Computed values

Sn₂PbO₄ in P4₂/mbc / HSE (remark: doubtful: it includes the strain energy of another functional's geometry) / energy relative to the composition-weighted average of Pb₃O₄ and Sn₃O₄ in their P42/mbc forms 252.8 meV/atom
Sn9Pb3O16 in C222 / optB86b-vdW (remark: doubtful: it includes the strain energy of another functional's geometry) / energy relative to the composition-weighted average of Pb₃O₄ and Sn₃O₄ in their P42/mbc forms 163.4 meV/atom